Calculated properties

| Compound | Case | Theory | net Bader charge on the Hf atom [e] | Total Bader charge on the ligands [e] | Displacement of the Hf atom toward the vacuum [angstrom] | Length of the shortest bond between Hf and a surface atom [angstrom] | Residual coordination number of the Hf atom to the surface |
|---|---|---|---|---|---|---|---|
| HfF4(100) | top Hf atom (originally bonded to 6 F) carrying 1 N2H4, 1.52 nm² slab cell | r2SCAN+rVV10 | 2.90 | 0.18 | 0.06 | 2.03 | 5 |